DFT (PBEsol) predicts that Zr3Sb (space group Pm-3m) has a DOS near EF (about ±0.2 eV) of 1.358 states/eV per atom, a Fermi velocity averaged over the Fermi surface of 3.279 10⁵ m/s, a direction-averaged Drude plasma frequency of 4.915 eV and a ⟨ρλ⟩ (orientational average) of 8.268 10⁻¹⁶ Ω m².
When unstrained AlN (wurtzite, P63mc) is measured, the band gap is 6.2 eV (298 K). HSE06 hybrid DFT gives aluminum nitride (ε_biax = -0.75% in the (11-20) plane) a calculated min. direct gap of 5.680 eV.
r2SCAN+D3(BJ) gives AlClBr2 (space group P1) a lattice parameter along the a axis of 6.146 angstrom, a lattice constant b of 6.223 angstrom, a unit-cell edge length c of 6.504 angstrom, a D_calc of 3.595 g/cm3, a mean nearest-neighbour (NN) spacing of 2.411 angstrom and a mean separation ⟨d⟩ between bromine and its 2 closest neighbors of 2.490 angstrom.
HSE06 hybrid DFT predicts that ordered Mg1.5Zn0.5GeO4 (space group R-3m) has a calculated band-gap energy of 4.45 eV.
r2SCAN+D3(BJ) predicts that NbSn3S2Se6 (space group P3m1) has a D_calc of 5.702 g/cm3, a mean nearest-neighbour (NN) spacing of 2.670 angstrom, a lattice parameter along the a axis of 3.635 angstrom, a unit-cell edge length c of 25.12 angstrom and an avg. NN distance at the Sn site (6 neighbors) of 2.689 angstrom.
SevenNet-l3i5 (machine-learned potential) gives Mg2HfZn6 (space group P6/mmm) a lowest zone-center optical phonon frequency (negative if imaginary) of 62.01 1/cm.
SevenNet-l3i5 (machine-learned potential) gives Hg4Mg2SeTe5 (space group Cm) a ΔHf of -0.42 eV atom⁻¹.
r2SCAN meta-GGA predicts that MgInAlSe4 (space group I-4) (+1% biaxial strain in the (110) plane) has an energy relative to the unstrained structure of 1.123 meV/atom and an average in-plane stress (σxx + σyy)/2 (tensile > 0) of 0.655 GPa.